Simulation summary

Ga5HO8 [P6_3mc], at 300 K | r2SCAN | frequency below which heat is carried (50%): 72 cm-1 | frequency below which heat is carried (90%): 188 cm-1
AgBS2 [I-42d], at 300 K | r2SCAN | cubic forces at classical thermal displacements percent of harmonic: 17 | four phonon percent of heat carrying phonons scattering: 24 | tunnelling percent of conductivity: 11
AuK5O2Te [P4/mmm] | r2SCAN+rVV10 | mean on site force constant (K): 37 N/m | mean on site force constant (Au): 207 N/m | mean on site force constant (O): 139 N/m | mean on site force constant (Te): 44 N/m
AlCuP2S6 [R3] | r2SCAN+rVV10 and r2SCAN | strongest Raman line: 365 cm-1 | strongest Raman line percent of area: 34 | strongest Raman line efficiency: 2600 ×10⁻⁹ per cm per sr | total Raman efficiency: 7700 ×10⁻⁹ per cm per sr | mean electronic permittivity: 6.26
Fe2S3Tl [P2_1/m] | r2SCAN (remark: without LO-TO splitting) | top optical phonon: 398 cm-1
OsPS [P21/c] | HSE06 + SOC | undoped Seebeck coefficient with scattering by density of states (900 K): -354 μV/K
ZnC4O4·2H2O [C2/c], negative charge carriers (e⁻) | r2SCAN + SOC (remark: The electrons are so heavy that they may hop rather than move in bands, which the calculation assumes) | highest power factor over relaxation time (300 K): 9.7 ×10¹⁰ W/(m K² s) | highest power factor over relaxation time (600 K): 11 ×10¹⁰ W/(m K² s) | highest power factor over relaxation time (900 K): 10 ×10¹⁰ W/(m K² s)
InSSe [P2_1/c], at 300 K | r2SCAN+rVV10 | cubic forces at classical thermal displacements percent of harmonic: 19 | four phonon percent of heat carrying phonons scattering: 9 | tunnelling percent of conductivity: 6
NaI·2H2O [P-1] | r2SCAN+rVV10 | vibrational free energy (50 K): 172 meV/atom | vibrational free energy (100 K): 169 meV/atom | vibrational free energy (200 K): 156 meV/atom | vibrational free energy (298 K): 137 meV/atom | vibrational free energy (600 K): 47 meV/atom | vibrational free energy (1000 K): -116 meV/atom
ordered Ca2Ge0.5Si0.5 [R-3m], at 600 K | r2SCAN | lattice thermal conductivity (a): 2.6 W/(m K) | lattice thermal conductivity (b): 2.6 W/(m K) | lattice thermal conductivity (c): 2.7 W/(m K)
ThCr2Si2-type Co2LaP2 | r2SCAN | volume: 16 Å³/atom
O12Y4Zr3 [P1] | r2SCAN | rms displacement at 298 K (Y, a): 0.063 Å | rms displacement at 298 K (Y, b): 0.066 Å | rms displacement at 298 K (Y, c): 0.064 Å | rms displacement at 298 K (Zr, a): 0.060 Å | rms displacement at 298 K (Zr, b): 0.063 Å | rms displacement at 298 K (Zr, c): 0.064 Å